Simulation summary

Ir [#225], random distribution of Cu on the Ir sublattice, 12.0 defects per 100 lattice sites by LDA on PBEsol geometries -> DOS at EF 0.95 states/(eV atom)
an O vacancy with added H near the interface of SiO2 on Si0.75Ge0.25(001) strained to Si, 1.8 Å into the amorphous SiO2 from interface 1 by HISS (remark: one site in one model; its depth differs with its charge; not checked against measurements) -> ΔE_rxn for passivation at EF = (EC + EV)/2 of Si0.75Ge0.25 (molecular H2 reservoir, negative = exothermic) 0.46 eV
HCHO* → HCO* + H* on Ru(0001) with 3.1 Me-amd per nm², 1.59 nm² cell, Me-amd: N,N'-dimethylacetamidinate by RPBE//rev-vdW-DF2 (remark: an adsorbed state may be short-lived) -> ETS − E(separately adsorbed products) 0.12 eV
6-atom Mg cluster on H-covered Si(100)-(2×1), each dimer atom bearing one H, lowest-lying isomer found, unreacted with the support by DFT-PBEsol (remark: the same calculation in r2SCAN+rVV10 missed its lab check; a larger cell may hold a lower, longer shape; rests on an intact structure that is metastable against reacting with the surface) -> formation energy per atom relative to the bulk metal 0.98 eV, average binding energy per atom of the supported cluster, free-atom reference (positive = bound) 0.74 eV
hydroxylated monoclinic HfO2(-111), with 2.3 terminal OH and 2.3 bridging OH per nm², reaction OH* + NH3 → NH2* + H2O (surface group's replacement), 1.31 nm² cell by RPBE//r²SCAN+rVV10 (remark: not checked against measurements) -> binding energy of the reactant to the surface (negative if bound) -0.79 eV, overall reaction energy ΔE (isolated reactants → isolated products) 0.72 eV, ΔE_rxn (separated reactants → separated products, best site found) 0.62 eV, net energy change for adsorption plus surface reaction, starting from separated reactants and excluding product desorption 0.47 eV, desorption energy of the gas-phase product 0.25 eV
Hf0.5Zr0.5O2:(La,F) in the polar Pca2₁ phase, 3.12% cation-site La and 1.56% anion-site F, zero stress, single Zr16Hf15LaO63F SQS, homogeneous polarization switching via Pbcm, O ions crossing the cation planes by DFT-PBEsol (remark: not checked against measurements) -> energy barrier to polarisation reversal, ΔEb 146.1 meV per formula unit, E_reversed − E_initial (dopants fixed in place) 0.6 meV per formula unit, Psp (half the switching charge along c) 66.4 μC/cm²
bare Re(0001) substrate, ordered monolayer of the carboxylic acid C9H18O2 (R-COOH → RCOO* + ½ H2, R = octyl), 3.81 × 10¹⁴ molecules/cm², 1 per cell by optB88-vdW on rev-vdW-DF2 geometries (remark: not checked against measurements; noisy by about 0.05 eV) -> surface work function prior to functionalisation 5.27 eV
bare monoclinic-phase ZrO2 (001) substrate, surface O atom (bonded to 2 Zr, and to Mo of the adsorbate; 0.4 Å above the adsorbate-free surface's top heavy atom; one of 2 alike) beside reacted MoO2Cl2 (split into ClMoO2 (on O and Zr) and Cl (on Zr)), adsorbate coverage of 0.93 per nm² by r²SCAN on r²SCAN+rVV10 geometries (remark: the surface is metastable, as it has a lower form; other products may be lower) -> O Bader charge (ground state) -1.19 e, Bader charge of O with the core hole (hole charge included) -0.78 e, highest minus lowest initial-state O 1s core-level shift (CLS) among like atoms 0.13 eV
regular Ge-Ge bond with added NH near the interface of nitrided GeO2 on Ge(001), 1.1 Å on the germanium side of interface no. 2 by DFT-HSE06 (remark: one site in one model; a lower structure may be missing; the defect moves or rebonds away from this site; not checked against measurements) -> binding energy (positive if bound) relative to a free NH radical, charge 0 before and after 3.47 eV, binding energy (positive if bound) relative to a free NH radical, Fermi level at the VBM of Ge 3.47 eV, binding energy of NH relative to the free radical (positive = bound), Fermi energy at the Ge gap centre 3.47 eV, energy to remove the bound NH as a free radical, with EF at the CBM of Ge 3.47 eV
aqueous Si–Si hydrolysis of the silicon model cluster Si(SiH3)(OH)2–SiH3, direct pathway with no adduct intermediate, in pure water, 2 extra water molecules treated explicitly by ωB97M-V/SMD//B3LYP-D4 (remark: this method missed its lab check) -> G_rel of the reactant complex (RC) at 25 °C, with the infinitely separated reactants set to zero 10.1 kJ/mol, Gibbs free energy change from the isolated reactants to the first transition state, where the silicon–oxygen bond forms and the silicon–silicon bond breaks, at 25 °C 96.1 kJ/mol, Gibbs energy with respect to the infinitely separated reactants of the intermediate with the bond cleaved and a new group attached to the centre at 25 °C 86.3 kJ/mol, Gibbs free energy change from the isolated reactants to the second transition state (hydrogen transfer) at 25 °C 90.3 kJ/mol, G(product complex) − G(separated reactants) at 25 °C -98.4 kJ/mol
the reaction CoCp(CO)2* → CoCp(CO)* + CO* on Co/Si-terminated CoSi(100) precovered with 5.1 CH3 per nm², 1.56 nm² cell by r²SCAN+rVV10//rev-vdW-DF2 (remark: the same calculation in rev-vdW-DF2 missed its lab check on clean surfaces' barriers; the slab's lower magnetic state isn't used) -> ETS − EIS, with the adsorbed reactant as initial state 1.03 eV, ETS relative to the gas-phase reactant -0.85 eV, ΔEa,app (covered − clean), with gas-phase reference states 1.33 eV
bare (10-10) face of GaN, C atom (in C3H7O; bonded to H, O and 2 C) of reacted iPrOH (split into C3H7O (on Ga) and H (on N)), adsorbate coverage of 1.01 per nm² by r²SCAN ΔSCF on r²SCAN+rVV10 geometries (remark: not checked against measurements; other products may be lower) -> C 1s CLS vs. gaseous iPrOH (C bonded to H, O and 2 C) -1.70 eV, initial-state part of the C 1s shift (relative to C bonded to H, O and 2 C in gaseous iPrOH) -0.13 eV, final-state (screening) part of the C 1s shift (relative to C bonded to H, O and 2 C in gaseous iPrOH) -1.57 eV